Simulation summary

Crystal & System & Theory & Remark & Initial-state ΔBE(O 1s) vs. the O mean in the defect-free film [eV] & ΔE$_{B}$(O 1s, initial state) with respect to the same site in the defect-free cell [eV] \\
\hline
amorphous In-Ga oxide (In:Ga = 1:5) & O atom (bonded to 3 Ga; 3.73 Å from the defect) at an O vacancy (charge +2; the missing O was bonded to 3 Ga; nearest metals Ga at 2.1 Å, Ga at 2.4 Å, Ga at 3.0 Å, Ga at 3.1 Å and Ga at 3.6 Å) & r²SCAN & not checked against measurements; a learned potential made the glass; includes a lasting rearrangement of the glass; without the cell's charged background, about 0.2 eV higher per unit of positive charge; with the core hole its sign may differ & 0.30 & 0.20 \\
amorphous In-Zn oxide (In:Zn = 1:2) & O atom (neighbours Zn at 1.89 Å (which has 4 O), Zn at 1.90 Å (4 O), In at 2.19 Å (5 O); 3.12 Å from the defect) at an O vacancy (charge 0; the missing O was bonded to 2 In and 2 Zn; nearest metals Zn at 1.5 Å, Zn at 1.6 Å, In at 2.3 Å, In at 2.6 Å and Zn at 2.9 Å) & r²SCAN & not checked against measurements; a learned potential made the glass; with the core hole its sign may differ & 0.07 & -0.34 \\
amorphous In-Ga-O with In:Ga = 2:1 & O atom (bonded to 2 In and 1 Ga; 3.81 Å from the defect) at interstitial H (charge -1; as H on metal; nearest metals Ga at 1.6 Å, In at 2.1 Å, Ga at 3.0 Å, Ga at 3.1 Å and Ga at 3.4 Å) & r²SCAN & not checked against measurements; a learned potential made the glass; usually not the lowest form at this charge; without the cell's charged background, about 0.2 eV higher per unit of positive charge; with the core hole its sign may differ & -0.14 & 0.01 \\
amorphous In-Ga-Zn oxide (In:Ga:Zn = 2:3:1) & O atom (bonded to 3 Ga; 3.45 Å from the defect) at interstitial H (charge -1; as a hydroxyl; nearest metals Ga at 2.4 Å, Ga at 2.5 Å, In at 2.6 Å, Ga at 2.7 Å and In at 2.9 Å) & r²SCAN & not checked against measurements; a learned potential made the glass; it may ionize in a larger cell; metals trap two of the electrons, and in HSE06 such forms are almost never as stable as charge +1; without the cell's charged background, about 0.2 eV higher per unit of positive charge; with the core hole its sign may differ & -0.09 & 0.04 \\
amorphous multicomponent oxide with In, Ga and Zn cations in a mole ratio of 5:1:3 & O atom (bonded to 2 In and 2 Zn; 3.65 Å from the defect) at an O vacancy with one H 3.8 Å away (charge -1; as H on metal; the missing O was bonded to 1 Ga and 2 Zn; the metals nearest to the vacant site are In at 1.6 Å, In at 1.8 Å, Zn at 1.9 Å, Zn at 3.5 Å and In at 3.6 Å) & r²SCAN & not checked against measurements; a learned potential made the glass; it may ionize in a larger cell; metals trap two of the electrons, and in HSE06 such forms are almost never as stable as charge +1; without the cell's charged background, about 0.2 eV higher per unit of positive charge; with the core hole its sign may differ & -0.26 & -0.07 \\
amorphous In-Ga-Zn oxide (In:Ga:Zn = 3:1:1) & O atom (bonded to 3 In; 3.59 Å from the defect) at an O vacancy holding one H (charge +1; as H on metal; the missing O was bonded to 2 In, 1 Ga and 1 Zn; nearest metals Ga at 1.8 Å, Zn at 2.3 Å, In at 2.6 Å, In at 2.9 Å and In at 3.1 Å) & r²SCAN & not checked against measurements; a learned potential made the glass; without the cell's charged background, about 0.2 eV higher per unit of positive charge; with the core hole its sign may differ & 0.00 & 0.13 \\
amorphous Ga-Zn oxide (Ga:Zn = 1:1) & O atom (bonded to 3 Ga and 1 Zn; to 2 Ga and 2 Zn without the defect; 3.92 Å from the defect) at an O vacancy holding two H (charge +2; as one H on metal and a hydroxyl; the missing O was bonded to 2 Ga and 1 Zn; nearest metals Ga at 1.5 Å, Zn at 2.4 Å, Ga at 2.5 Å, Zn at 3.1 Å and Zn at 3.3 Å) & r²SCAN & not checked against measurements; a learned potential made the glass; without the cell's charged background, about 0.2 eV higher per unit of positive charge; with the core hole its sign may differ & -0.40 & 0.34 \\
amorphous Ga-Zn-O with Ga:Zn = 2:1 & O atom (bonded to 3 Ga; 3.26 Å from the defect) at interstitial H (charge -1; as a hydroxyl; nearest metals Zn at 2.4 Å, Ga at 2.4 Å, Ga at 2.4 Å, Zn at 2.5 Å and Ga at 2.6 Å) & r²SCAN & not checked against measurements; a learned potential made the glass; metals trap two of the electrons; includes a lasting rearrangement of the glass; without the cell's charged background, about 0.2 eV higher per unit of positive charge; with the core hole its sign may differ & 0.50 & -0.20 \\